Simulation summary

| compound | case | method | remark | result |
|---|---|---|---|---|
| fluorinated α-Al2O3(0001), with 15.3 F per nm² | reaction Al* + 3 F* + Hdmae(g) → Al vacancy + AlF2(dmae)(g) + HF(g) (dmae = 2-dimethylaminoethoxide) at a top Al atom (originally bonded to 3 O and 3 F), 1.37 nm² cell | ωB97M-V//r²SCAN+rVV10 | r2SCAN+rVV10 missed its lab check on which materials etch | overall reaction energy per atom removed 3.77 eV |
| clean (100) surface of TiN | reaction [C4H7O]* + Mo(cht)(CO)3 → [C4H7O]Mo(cht)(CO)2* + CO (Mo(cht)(CO)3 = tricarbonyl(cycloheptatriene)molybdenum) at a full inhibitor layer of butanal (bound by butanal → C4H7O* + ½ H2; 5.6 per nm²), less one molecule per cell,, 1.78 nm² cell, gas at 10 Pa | transition-state theory on r²SCAN+rVV10 | not checked against measurements; a spectator ligand has slipped on or left its metal; from a constrained structure, not a true saddle; with estimated vibrations | Arrhenius activation energy of the reaction from the adsorbed state (250 °C) 1.66 eV; log10 of the prefactor of the reaction from the adsorbed state in s⁻¹ (250 °C) 10.8; log10 of the rate constant of the reaction from the adsorbed state in s⁻¹ (250 °C) -5.2; log10 of the reaction probability per collision (250 °C) -18.4 |
| hydrogenated amorphous silicon nitride (SiN:H) with 20% H (modelled as Si44N62H26) | reaction Si-N + H2O → Si-OH + H-N of one molecule with one Si-N bond, at one 1.74 Å bond picked for a low transition state, with the attacked Si bonded to 4 N, and the leaving N to 1 H and 2 Si at angles of 115° and 124° to the bond | r²SCAN+rVV10 | this method missed its lab check on reaction energies; the glass is a bond-switching model; the attacked bond doesn't fully break | reaction energy (from the free gas and the empty glass, negative if favourable) -0.90 eV |
| amorphous InGaZnO4 of low density (5.53 g/cm³) | Ga atom (bonded to 4 O at 1.81 to 1.88 Å) (the lower in coupling of 2 such), defect-free, quenched sample 8 | LAK on r²SCAN geometries | such values missed their lab check; a learned potential made the glass; the sign means little, as η is near 1 | quadrupole coupling C_Q of ⁷¹Ga -11.7 MHz |